Calculations on the reaction O-H* + Al(NMe2)3 → O-Al(NMe2)2* + HNMe2 (first ligand exchange) on α-cristobalite SiO2(101) with 4.9 single silanols per nm² (1.63 nm² cell) with rev-vdW-DF2//r²SCAN+rVV10 (remark: not checked against measurements) yield an adsorption energy before reaction (negative if bound) of -1.48 eV, a reaction energy (from the separated reactants to the separated products) of -1.29 eV, a reaction energy (from the separated reactants to the separated products, at the best site found) of -2.00 eV, a reaction energy (from the separated reactants to the adsorbed products, before desorption) of -3.04 eV and a desorption energy of the gaseous product of 1.75 eV.
Calculations on the reaction Si-H* + FeCp2 → Si-Fe(C5H5)* + CpH (ligand exchange on a hydrogen-ended surface) on H-terminated Si(100)-(2×1) with one H per dimer atom (periodic surface cell, 1.18 nm²) with HSE06-D3(BJ)//r²SCAN+rVV10 with a ωB97M-V cluster correction (remark: not checked against measurements) yield an adsorption energy before reaction (negative if bound) of -0.59 eV and a reaction energy (from the separated reactants to the adsorbed products, before desorption) of 1.56 eV.
Calculations on the etch step (*N)SiF3 + HF(g) → *NH + SiF4(g) (HF breaking the last Si-N back bond, with a neighbouring group of the surface as the proton's relay; once the site has reacted with 2 HF) on β-Si3N4(0001) with 6.0 OH and 6.0 NH per nm² (1.50 nm² cell) with HSE06-D3(BJ)//r²SCAN+rVV10 with a ωB97M-V cluster correction (remark: not checked against measurements; the surface is metastable, as it has a lower form) yield an adsorption energy before reaction (negative if bound) of -0.55 eV, a reaction energy (from the separated reactants to the separated products) of -0.47 eV and a reaction energy (from the separated reactants to the adsorbed products, before desorption) of -0.87 eV.
With RPBE//r²SCAN+rVV10, we obtain for the etch step (*Ge)2(*GeH)Ge• + CF4(g) → (*Ge)2(*GeH)GeF + CF3(g) (the dangling bond taking F from CF4) on Ge(100)-(2×1), with one H on each dimer atom (1.28 nm² cell) (remark: not checked against measurements) an adsorption energy before reaction (negative if bound) of 0.16 eV, a reaction energy (from the separated reactants to the separated products) of 0.63 eV, a reaction energy (from the separated reactants to the adsorbed products, before desorption) of 0.84 eV and a desorption energy of the gaseous product of -0.21 eV.
With HSE06-D3(BJ)//r²SCAN+rVV10, we obtain for the ligand transfer F* + Htfac → tfac* + HF (tfac = trifluoroacetylacetonate), which hands tfac to a top Hf atom (originally bonded to 5 F and 3 O) on fluorinated m-HfO2(-111) with 18.3 F/nm² (1.31 nm^2 surface supercell) (remark: not checked against measurements; the starting site has a lower form; the surface is metastable, as it has a lower form) an adsorption energy before reaction (negative if bound) of -1.03 eV, a reaction energy (from the separated reactants to the separated products) of -0.40 eV and a reaction energy (from the separated reactants to the adsorbed products, before desorption) of 0.53 eV.